First-principles data

crystal	symmetry	case	method	result
Ir₆GaY₁₇O₃₆	P1	-	r2SCANh	calculated band gap with spin-orbit coupling 3.21 eV; density 6.82 g/cm³; energy above competing phases 75 meV/atom
Nb₃₆Sr₅BaO₉₆	C2	-	HSE	calculated band gap with spin-orbit coupling 3.37 eV
ordered Ba₀.₈₇₅Ca₀.₁₂₅WN₃	P1	-	HSE	calculated band gap with spin-orbit coupling 2.30 eV; density 7.08 g/cm³; energy above competing phases 80 meV/atom
TlCu15Mo8O32	C2	-	r2SCANh	calculated band gap with spin-orbit coupling 2.21 eV; density 5.14 g/cm³; energy above competing phases 55 meV/atom
SnZn₇Mg₄₀N₃₂	Imm2	-	r2SCANh	calculated band gap with spin-orbit coupling 0.84 eV; density 3.39 g/cm³; energy above competing phases 134 meV/atom
Mo₈Ca₈Sr₈Ba₈O₄₇S	Imm2	-	HSE	calculated band gap with spin-orbit coupling 2.90 eV
InCu₃₁Ba₁₆O₃₂	C2/m	-	HSE	calculated band gap with spin-orbit coupling 1.79 eV; density 5.89 g/cm³; energy above competing phases 35 meV/atom
Cs₈PbMg₃(SeO₄)₈·24H₂O	P1̄	-	HSE	calculated band gap with spin-orbit coupling 5.50 eV
Cd₈Ag₁₆Si₇CS₃₂	Cm	-	r2SCANh	calculated band gap with spin-orbit coupling 2.06 eV; density 4.58 g/cm³; energy above competing phases 32 meV/atom
Li23AgNb8O32	Cm	-	HSE	calculated band gap with spin-orbit coupling 4.17 eV; density 4.16 g/cm³; energy above competing phases 21 meV/atom
SrPt₇S₈O₃₂	P1̄	-	HSE	calculated band gap with spin-orbit coupling 3.50 eV; density 4.97 g/cm³; energy above competing phases 39 meV/atom
TiAg₁₆Si₇S₂₄	P1	-	r2SCANh	calculated band gap with spin-orbit coupling 2.17 eV; density 4.38 g/cm³; energy above competing phases 15 meV/atom
ordered In₁.₈₇₅Ga₀.₁₂₅TeSe₂	Cm	-	HSEsol	calculated band gap with spin-orbit coupling 2.02 eV; density 5.02 g/cm³; energy above competing phases 3 meV/atom
Ti₁₅Sr₄Ba₁₂SiO₄₈	Cm	-	r2SCANh	calculated band gap with spin-orbit coupling 3.14 eV; density 5.80 g/cm³; energy above competing phases 29 meV/atom
CdNi8Co3(PO4)8	P1	-	r2SCAN+U	calculated band gap with spin-orbit coupling 3.58 eV
Sb₃AsS₆	Pmc2₁	temperature: 300, carriers: electrons, doping: 19	r2SCAN's bands with HSE06's correction to the gap (with spin-orbit coupling)	calculated band gap with spin-orbit coupling 1.43 eV
AlZnAsSe	R3m	temperature: 300, carriers: electrons, doping: 19	r2SCAN's bands with HSE06's correction to the gap (with spin-orbit coupling)	calculated band gap with spin-orbit coupling 2.27 eV
SrO2	Immm	-	HSE	calculated band gap with spin-orbit coupling 4.25 eV
ordered SrHg₀.₈₇₅Zn₀.₁₂₅S₂	P1̄	-	HSEsol	calculated band gap with spin-orbit coupling 3.16 eV; density 4.69 g/cm³; energy above competing phases 87 meV/atom
Ga₇Ag₁₆B₈AsS₃₂	I4̄	-	r2SCANh	calculated band gap with spin-orbit coupling 2.06 eV; density 4.67 g/cm³; energy above competing phases 44 meV/atom
GaAl₇C₃₂N₁₆H₃₂Br₂₄	C2	-	HSE	calculated band gap with spin-orbit coupling 3.61 eV
Cd₇Cu₁₆PbSi₈Se₂₄S₈	Cm	-	r2SCANh	calculated band gap with spin-orbit coupling 1.65 eV; density 5.25 g/cm³; energy above competing phases 15 meV/atom
CdBe₇Si₈As₄P₁₂	P1	-	HSE	calculated band gap with spin-orbit coupling 1.52 eV; density 3.14 g/cm³; energy above competing phases 37 meV/atom
ordered Ga₂GeTe₀.₁₂₅S₀.₈₇₅	I4̄	-	r2SCANh	calculated band gap with spin-orbit coupling 1.41 eV; density 4.73 g/cm³; energy above competing phases 19 meV/atom